DFT results

Calculations on a near-interface V_O–Cl complex for SiO$_{2}$ on Si$_{0.75}$Ge$_{0.25}$(001) pseudomorphically strained to Si (0.3 Å from interface 1 on the Si$_{0.75}$Ge$_{0.25}$ side) with HISS (remark: one site in one model; a metastable level in HSE06; the same calculation in HSE06 missed its lab check) yield a transition level above valence band of Si0.75Ge0.25 (+1/0) of 1.13 eV and a transition level above valence band of Si0.75Ge0.25 (0/-1) of 1.15 eV.